First-principles data

HfTaCo (Ima2) by r²SCAN => ΔEf -0.14 eV/atom
Sc5AsP4 (I4/m) by r²SCAN => ΔEf -1.67 eV/atom
Cs6SCl2 (Pnnm, orthorhombic) by r2SCAN+rVV10 => ΔEf -1.38 eV/atom
InTl3K2Cl6 (C2/m, monoclinic) by r2SCAN+rVV10 => ΔEf -1.50 eV/atom